Simulation summary

Crystal & System & Theory & Remark & Transition-state energy relative to the gas-phase reactant [eV] \\
\hline
elementary step BF₃* + * → BF₂* + F* on Rh(111) & - & RPBE//rev-vdW-DF2 & - & 1.53 \\
reaction Ru(acac)2(CO)2* → Ru(CH3C(O)CHC(CH2)O)(acac)(CO)2* + H* on Ru(0001) precovered with 5.0 H per nm² & 1.59 nm² cell, acac: acetylacetonate & optB88-vdW//rev-vdW-DF2 & the same calculation in rev-vdW-DF2 missed its lab check on clean surfaces' barriers; the search may have missed a lower arrangement of the layer; any barrier to entering the layer is left out & -2.54 \\
HCHO* → HCO* + H* on C49 TiSi₂(021) (Si-terminated, a < c < b setting) & - & r²SCAN+rVV10//rev-vdW-DF2 & the same calculation in rev-vdW-DF2 missed its lab check & -0.89 \\
the reaction SiCl3N(CH3)2* → SiCl2N(CH3)2* + Cl* on Ru/Si-terminated CsCl-type RuSi(110) & - & RPBE//rev-vdW-DF2 & - & 1.70 \\
dissociation of adsorbed Co(CH₂CHCH₂)(CO)₃ into adsorbed Co(CO)₃ and CH₂CHCH₂ on the Si-terminated CoSi₂(111) surface & - & r²SCAN+rVV10//rev-vdW-DF2 & the same calculation in rev-vdW-DF2 missed its lab check; DFT didn't follow the whole path & 0.27 \\
CO_ads → C_ads + O_ads on Mo(110) (O precoverage 10.7 nm⁻²) & supercell area of 1.12 nm² & rev-vdW-DF2 & this method missed its lab check on clean surfaces' barriers; the layer has a lower arrangement that the search missed; the layer rearranges into a higher form than its reference, and a lower one may exist; any barrier to entering the layer is left out & -0.59 \\
SiI₂* → SiI* + I* on Ni/Si-terminated NiSi(111) & - & optB88-vdW//rev-vdW-DF2 & the same calculation in rev-vdW-DF2 missed its lab check; the saddle has no imaginary mode on a rigid slab; the surface itself rearranges; the barrier may be too low, as DFT didn't follow the whole path & -2.62 \\
surface dissociation of adsorbed Br₂ to 2 adsorbed Br atoms on the silicon-terminated (101̄2) facet of TaSi₂ & - & rev-vdW-DF2 & this method missed its lab check; the saddle is mainly another motion than the bond's breaking; a reactant or product has no intact minimum & -0.82 \\
CH₃Cl* → CH₃* + Cl* on the Sc/Si-terminated ScSi(010) surface (lattice constants c < a < b) & - & optB88-vdW//rev-vdW-DF2 & the same calculation in rev-vdW-DF2 missed its lab check & -0.59 \\
surface reaction H₂O_ad → OH_ad + H_ad on Si-terminated MoSi₂(112) (tetragonal phase) in the presence of 12.1 coadsorbed O per nm² & supercell area of 1.24 nm² & r²SCAN+rVV10//rev-vdW-DF2 & the same calculation in rev-vdW-DF2 missed its lab check on clean surfaces' barriers; the layer has a lower arrangement that the search missed; the surface itself rearranges; may include a further rebuilding of the surface; any barrier to entering the layer is left out & -0.79 \\
reaction Al(acac)Cl2* → Al(acac)Cl* + Cl* on Al-terminated θ-CuAl2(001) & acac: acetylacetonate & r²SCAN+rVV10//rev-vdW-DF2 & the same calculation in rev-vdW-DF2 missed its lab check & -1.85 \\
the reaction [CH3][N]1[SiH]2[N]([CH3])[C]12[CH3]* → cyclo[C(CH3)(NCH3)N(CH3)SiH]* on Ir(111) & - & r²SCAN+rVV10//rev-vdW-DF2 & the same calculation in rev-vdW-DF2 missed its lab check; it probably has a faster way to split; further bonds break past the saddle; the top lies below the separated reactants or products & -4.26 \\
SiI₄* dissociation to SiI₃* + I* over Si-terminated TiSi(210) (lattice constants b < c < a) & - & optB88-vdW//rev-vdW-DF2 & the same calculation in rev-vdW-DF2 missed its lab check; it probably has a faster way to split & -2.90 \\
reaction Ru(chd)(CO)3* → Ru(chd)(CO)2* + CO* on Al-terminated RuAl(100) & chd: 1,3-cyclohexadiene & rev-vdW-DF2 & this method missed its lab check; DFT didn't follow the whole path & -0.92 \\
elementary step SiCl(CH₃)₃* + * → Si(CH₃)₃* + Cl* on Ni(111) & - & RPBE//rev-vdW-DF2 & - & 1.41 \\
reaction AlH2(Cp)* → AlH2* + (Cp)* on Al/Ir-terminated IrAl(110) & - & r²SCAN+rVV10//rev-vdW-DF2 & the same calculation in rev-vdW-DF2 missed its lab check; the barrier may be far too high, as the path may not begin at the reactant's lowest pose & -2.83 \\